First-principles data

rev-vdW-DF2//r2SCAN+rVV10 predicts that the etch step (*O)2SiF2 + HCl(g) + H2O(g) → (*O)SiClF2 + *OH + H2O(g) (HCl breaking the Si-O back bond, with H2O as the proton's relay) on α-quartz SiO₂(0001) with a silanol number of 9.7 OH/nm² (all geminal) (1.44 nm² surface cell) (remark: r2SCAN+rVV10 missed its lab check on barriers; a higher saddle may lie on the way; a lower adsorbed state, with the proton already passed, may exist; the saddle covers only a later part of the step) has an Ea (from the adsorbed state) of 1.64 eV. ωB97M-V//r2SCAN+rVV10 predicts that the reaction Cl* + SiHCl3 → H* + SiCl4 on Cl-passivated Si(100)-2×1 with each dimer atom bonded to one Cl (1.18 nm² supercell) (remark: r2SCAN+rVV10 missed its lab check on barriers) has an activation barrier relative to the adsorbed state of 2.07 eV and a transition-state level, with the zero of energy at the separated reactants of 1.77 eV.